First-principles data

Cu at the grain boundary of a Σ7 (321)[$\bar{1}$11] symmetric tilt bicrystal of fcc Ir, substitutional at Ir site, 1.21 solute atoms/nm² by DFT (r2SCAN) -> shortest Cu-Ir distance 2.71 Å, Bader charge of the Cu solute 0.39 e, expansion normal to the boundary, relative to the clean one -0.02 Å